Calculated properties

At the r2SCAN level, the (30-32) surface of CaLa2Cu6 (space group P6/mmm) shows a WF of 3.04 eV. According to r2SCAN, a (011)-oriented WTa2C3 surface (space group Pnma, no. 62) has a WF of 4.04 eV. According to r2SCAN, a (111)-oriented Ni2CuO4 surface (space group Fd-3m, no. 227) has a WF of 4.52 eV. According to optB86b-vdW, a (100)-oriented triclinic Bi2Rh surface has a WF of 3.95 eV. According to r2SCAN+D4, a (0001)-oriented Bi2Pt2Ir3Sb4 surface (space group P-3m1, no. 164) has a WF of 4.10 eV. According to r2SCAN+rVV10, the (105) surface of Li2NbO3 (space group Immm) has a WF of 2.32 eV. At the r2SCAN+rVV10 level, a (10-10)-oriented BiPtLi surface (space group P63/mmc, no. 194) shows a WF of 3.26 eV. According to r2SCAN, a (111)-oriented In4IrLa12 surface (space group Im-3m, no. 229) has a WF of 3.09 eV. According to r2SCAN+rVV10, the (113) surface of LaPtCd2 (space group Cmcm) has a WF of 3.72 eV. According to PBEsol, a (310)-oriented Ti5N4 surface (space group I4/m, no. 87) has a WF of 3.11 eV. At the r2SCAN level, a (0001)-oriented Ti2NS2 surface (space group R-3m, no. 166) shows a WF of 5.89 eV. According to r2SCAN, a (001)-oriented RuLa2N3 surface (space group Immm, no. 71) has a WF of 2.47 eV.